Simulation summary

formula & case & method & remark & result \\
\hline
an Al dangling bond (backed by three N) near the interface of Si3N4 on the polar faces of Al0.25Ga0.75N & 0.7 Å into the Al0.25Ga0.75N from interface 1, the metal face, (0001), of Al0.25Ga0.75N against Si3N4, total charge 0, reaction: Al-H + H′2 → Al-H′ + HH′ & r2SCAN & one path at one site in one model; not checked against measurements & E(initial) w.r.t. isolated passivated site (q = 0) + gas-phase H2 0.79 eV; E_final − [E(isolated neutral passivated site) + E(H2, gas)] 0.79 eV \\
silicon dangling bond with two O back-bonds and one Si back-bond near the SiO2/Si(001) interface (model no. 2) & 0.9 Å into the amorphous SiO2 from interface 1, total charge 0, reaction: Si-H + H′2 → Si-H′ + HH′ & r2SCAN & one path at one site in one model; the same calculation in HSE06 missed its lab check & E(initial) w.r.t. isolated passivated site (q = 0) + gas-phase H2 0.08 eV; saddle-point energy measured from the neutral passivated site and a gas-phase H2 molecule at infinite separation 2.32 eV; E_final − [E(isolated neutral passivated site) + E(H2, gas)] -0.03 eV \\
an N dangling bond (backed by two Ga and one Al) near the interface of Al2O3 on Al0.25Ga0.75N(0001) & 1.1 Å into the Al0.25Ga0.75N from interface 2, the N face, (000-1), of Al0.25Ga0.75N against Al2O3, total charge 0, reaction: N-H + H′2 → N-H′ + HH′ & r2SCAN & one path at one site in one model; not checked against measurements & E(initial) w.r.t. isolated passivated site (q = 0) + gas-phase H2 1.42 eV; saddle-point energy measured from the neutral passivated site and a gas-phase H2 molecule at infinite separation 4.05 eV; E_final − [E(isolated neutral passivated site) + E(H2, gas)] 1.42 eV \\
dangling bond of Ge3≡Ge• type near the Ge(001)/GeO2 interface & 0.9 Å into the Ge from interface 1, total charge 0, reaction: Ge-H + H′2 → Ge-H′ + HH′ & HSE06 & one path at one site in one model; not checked against measurements & E(initial) w.r.t. isolated passivated site (q = 0) + gas-phase H2 0.24 eV; saddle-point energy measured from the neutral passivated site and a gas-phase H2 molecule at infinite separation 3.14 eV; E_final − [E(isolated neutral passivated site) + E(H2, gas)] 0.18 eV \\
near-interface C dangling bond with three Si neighbours in SiO2 on the polar 4H-SiC surfaces & 0.8 Å into the 4H-SiC from interface 2, the C face, (000-1), of 4H-SiC against SiO2, total charge 0, reaction: C-H + H′2 → C-H′ + HH′ & RPBE & one path at one site in one model; the same calculation in HSE06 missed its lab check & E(initial) w.r.t. isolated passivated site (q = 0) + gas-phase H2 0.35 eV; saddle-point energy measured from the neutral passivated site and a gas-phase H2 molecule at infinite separation 3.87 eV; E_final − [E(isolated neutral passivated site) + E(H2, gas)] 0.35 eV \\
a Si dangling bond (backed by three N) near the interface of Si3N4 on the polar faces of GaN & 5.1 Å into the amorphous Si3N4 from interface 2, the N face, (000-1), of GaN against Si3N4, total charge 0, reaction: Si-H + H′2 → Si-H′ + HH′ & r2SCAN+rVV10 & one path at one site in one model; not checked against measurements & E(initial) w.r.t. isolated passivated site (q = 0) + gas-phase H2 0.34 eV; E_final − [E(isolated neutral passivated site) + E(H2, gas)] 0.34 eV \\
As_2O≡Ga• defect near the interface of Al2O3 on cation-ended In0.5Ga0.5As(001) & 0.5 Å into the In0.5Ga0.5As from interface 2, the lower cation-terminated (001) face of In0.5Ga0.5As against Al2O3, total charge 0, reaction: Ga-H + H′2 → Ga-H′ + HH′ & HSE06 & one path at one site in one model; the reactants have a lower arrangement; not checked against measurements & E(initial) w.r.t. isolated passivated site (q = 0) + gas-phase H2 0.78 eV \\
a Si dangling bond (backed by two N and one O) near the interface of Si4O5N2 on Si(001) & 1.9 Å into the amorphous Si4O5N2 from interface 1, total charge 0, reaction: Si-H + H′2 → Si-H′ + HH′ & r2SCAN+rVV10 & one path at one site in one model; not checked against measurements & E(initial) w.r.t. isolated passivated site (q = 0) + gas-phase H2 -0.13 eV; saddle-point energy measured from the neutral passivated site and a gas-phase H2 molecule at infinite separation 2.61 eV; E_final − [E(isolated neutral passivated site) + E(H2, gas)] -0.13 eV \\